Computed values

Formula, Space group, Method, Remark, Result
W2Co3Cu intermetallic, R-3m, r2SCAN, "doubtful: the cells may be in different spin or electronic states, so their differences needn't come from the stated change", formation energy 0.13 eV/atom
zinc indium gallium sulfide (Zn3InGaS6), R3m, PBEsol, -, volume 20.1 Å³/atom
MgVPO2F8, Cm, r2SCAN+D3(BJ), without LO-TO splitting, highest zone-center phonon frequency 1363 cm-1
strontium lanthanum cobalt nitride (SrLaCo2N2), P-4m2, PET-OMat-S (machine-learned potential), -, lowest optical phonon at the zone centre (negative if imaginary) 91.79 cm⁻¹